Calculations on Al(CH₃)₂Cl* → Al(CH₃)Cl* + CH₃* on the Al/Sc-terminated Al₃Sc(111) surface with 16.4 preadsorbed Al atoms/nm² (in-plane cell area 1.16 nm²) with r2SCAN+rVV10//rev-vdW-DF2 (remark: the same calculation in rev-vdW-DF2 missed its lab check on clean surfaces' barriers; the saddle has no imaginary mode on a rigid slab; the surface itself rearranges; it binds differently on the clean surface) yield a transition-state destabilization relative to the clean surface, both energies referenced to the gas (positive = less stable) of 0.03 eV. Calculations on the CH₃OH* → CH₂OH* + H* step on the (211) facet of Ir precovered with 1.6 hfac per nm² (1.82 nm² cell, hfac: hexafluoroacetylacetonate) with r2SCAN+rVV10//rev-vdW-DF2 (remark: the same calculation in rev-vdW-DF2 missed its lab check on clean surfaces' barriers; the clean surface's cell may differ in width) yield a transition-state destabilization relative to the clean surface, both energies referenced to the gas (positive = less stable) of -0.52 eV. With r2SCAN+rVV10//rev-vdW-DF2, we obtain for the reaction SiH3CH3* → CH3* + SiH3* on Ni/Si-terminated NiSi(111) precovered with 1.9 Me-amd per nm² (1.54 nm² cell, Me-amd: N,N'-dimethylacetamidinate) (remark: the same calculation in rev-vdW-DF2 missed its lab check on clean surfaces' barriers; the barrier may be too high, as the path starts above the reactants' lowest state; the layer rearranges into a higher form than its reference, and a lower one may exist; the search may have missed a lower arrangement of the layer; the clean surface was searched harder than the layer; only an estimate, as no saddle converged; the clean surface's cell may differ in width; it binds differently on the clean surface) a transition-state destabilization relative to the clean surface, both energies referenced to the gas (positive = less stable) of 0.48 eV. With optB88-vdW//rev-vdW-DF2, we obtain for the reaction CH3OH* → CH3* + OH* on Ru(0001) precovered with 1.9 chd per nm² (1.59 nm² cell, chd: 1,3-cyclohexadiene) (remark: the same calculation in rev-vdW-DF2 missed its lab check on clean surfaces' barriers; a structure isn't fully relaxed; the clean surface's cell may differ in width) a transition-state destabilization relative to the clean surface, both energies referenced to the gas (positive = less stable) of -0.16 eV. With r2SCAN+rVV10//rev-vdW-DF2, we obtain for the reaction SiH3CH3* → CH3* + SiH3* on Si-terminated NbSi2(10-12) precovered with 7.8 CH3 per nm² (in-plane cell area 1.53 nm²) (remark: the same calculation in rev-vdW-DF2 missed its lab check on clean surfaces' barriers; the barrier may be far too high, as the path may not begin at the reactant's lowest pose; the surface itself rearranges; the layer rearranges into a higher form than its reference, and a lower one may exist; may include a further rebuilding of the surface; the clean surface was searched harder than the layer; only an estimate, as no saddle converged; it binds differently on the clean surface) a transition-state destabilization relative to the clean surface, both energies referenced to the gas (positive = less stable) of 0.82 eV. With optB88-vdW//rev-vdW-DF2, we obtain for the surface reaction HCOOH_ads → CHOH_ads + O_ads on Rh(111) with 3.0 × 10¹⁴ cm⁻² of preadsorbed PF₃ (in-plane cell area 1.01 nm²) (remark: the same calculation in rev-vdW-DF2 missed its lab check on clean surfaces' barriers; the barrier may be too high, as the path starts above the reactants' lowest state; the clean surface's value is doubtful) a transition-state destabilization relative to the clean surface, both energies referenced to the gas (positive = less stable) of -0.10 eV. Calculations on the reaction SiH3Cl* → SiH2Cl* + H* on Si-terminated TaSi2(10-12) precovered with 3.9 N(CH3)2 per nm² (1.53 nm² cell) with r2SCAN+rVV10//rev-vdW-DF2 (remark: the same calculation in rev-vdW-DF2 missed its lab check on clean surfaces' barriers; the saddle has no imaginary mode on a rigid slab; the layer rearranges into a higher form than its reference, and a lower one may exist; it binds differently on the clean surface) yield a transition-state destabilization relative to the clean surface, both energies referenced to the gas (positive = less stable) of 0.84 eV. With rev-vdW-DF2, we obtain for the reaction Mo(CO)6* → Mo(CO)5* + CO* on Mo(321) precovered with 10.8 H per nm² (1.67 nm² cell) (remark: this method missed its lab check on clean surfaces' barriers; the saddle has no imaginary mode on a rigid slab; the clean surface was searched harder than the layer) a transition-state destabilization relative to the clean surface, both energies referenced to the gas (positive = less stable) of 1.72 eV. Calculations on the elementary step AlCl₃* → AlCl₂* + Cl* on the Al/Ni-terminated NiAl(110) surface precovered by 3.0 Me-amd nm⁻² (1.64 nm² cell, Me-amd: N,N'-dimethylacetamidinate) with r2SCAN+rVV10//rev-vdW-DF2 (remark: the same calculation in rev-vdW-DF2 missed its lab check on clean surfaces' barriers; the clean surface's cell may differ in width) yield a transition-state destabilization relative to the clean surface, both energies referenced to the gas (positive = less stable) of 0.30 eV. Calculations on the elementary step Si₂H₆(ads) → SiH₃SiH₂(ads) + H(ads) on CsCl-structured RuSi(110) terminated by both Ru and Si, at CO precoverage of 6.2 nm⁻² (in-plane cell area 0.97 nm²) with optB88-vdW//rev-vdW-DF2 (remark: the same calculation in rev-vdW-DF2 missed its lab check on clean surfaces' barriers; the saddle has no imaginary mode on a rigid slab; it binds differently on the clean surface; the top lies below the separated reactants or products) yield a transition-state destabilization relative to the clean surface, both energies referenced to the gas (positive = less stable) of 1.51 eV. Calculations on the reaction Ti(CH3)2Cp2* → Ti(CH3)2(Cp)* + (Cp)* on Si-terminated C54-TiSi2(111) precovered with 5.5 I per nm² (1.82 nm² cell) with RPBE//rev-vdW-DF2 (remark: DFT didn't follow the whole path; it binds differently on the clean surface) yield a transition-state destabilization relative to the clean surface, both energies referenced to the gas (positive = less stable) of 0.59 eV. Calculations on the reaction SiCl4* → SiCl3* + Cl* on Ni-terminated δ-Ni2Si(100) (axes b < a < c) precovered with 5.7 CO per nm² (1.05 nm² cell) with RPBE//rev-vdW-DF2 (remark: the layer rearranges into a higher form than its reference, and a lower one may exist; it binds differently on the clean surface; the clean surface's value is doubtful) yield a transition-state destabilization relative to the clean surface, both energies referenced to the gas (positive = less stable) of 1.01 eV. Calculations on the surface step H₂* → 2 H* over Al-terminated Al₃Ta(110) carrying 2.9 I per nm² (in-plane cell area 1.4 nm²) with r2SCAN+rVV10//rev-vdW-DF2 (remark: the same calculation in rev-vdW-DF2 missed its lab check on clean surfaces' barriers; the saddle is mainly another motion than the bond's breaking; it binds differently on the clean surface) yield a transition-state destabilization relative to the clean surface, both energies referenced to the gas (positive = less stable) of -0.27 eV. Calculations on the reaction Co(CH₂CHCH₂)(CO)₃* + H* → Co(CO)₃* + CH₃CHCH₂* on Si-terminated CoSi₂(111) precovered with 8.1 H per nm² (in-plane cell area 1.49 nm²) with r2SCAN+rVV10//rev-vdW-DF2 (remark: the same calculation in rev-vdW-DF2 missed its lab check on clean surfaces' barriers; the layer has a lower arrangement that the search missed; the barrier may be far too high, as the path may not begin at the reactant's lowest pose; the clean surface's value is doubtful; only an estimate, as no saddle converged; it binds differently on the clean surface; the clean surface's cell may differ in width) yield a transition-state destabilization relative to the clean surface, both energies referenced to the gas (positive = less stable) of 0.31 eV.